First-principles data

Formula	Symmetry	System	Theory	Result
AgCuGa2Se4	I-4, No. 82	uniaxial strain ε = -0.75% along [110]	DFT-PBEsol	energy relative to the unstrained structure 0.277 meV per atom; tension-positive uniaxial stress -0.512 GPa
LaAlH6	R-3m	+1% biaxial strain in the (0001) plane	MACE-MPA-0+D3(BJ) (machine-learned potential)	energy relative to the unstrained structure 0.889 meV per atom; mean in-plane stress (negative in compression) 1.470 GPa
In3P2As	P3m1, No. 156	-	HSE03	calculated direct gap Eg,dir 0.580 eV
ZrTiSnTe6	-	atomically thin sheet	DFT-PBE	electronic DOS in a window of about ±0.2 eV centered on the Fermi energy 0.431 states/eV per atom